Simulation summary

Compound; Space group; Theory; K [GPa]; G-modulus [GPa]; Young's modulus [GPa]
BaTh₂Pd₃P₃; P-6m2; r²SCAN; 105; 40; 106
Cs2GeSbAs; P-1; r2SCAN+rVV10; 16; 8; 20
Li₃MgPt₂Ge₂; R3m; r²SCAN; 99; 41; 108
CsCuO; Cmcm; r2SCAN+rVV10; 24; 8; 21
LiMgPt₂Sb₂; R3m; r²SCAN; 99; 30; 82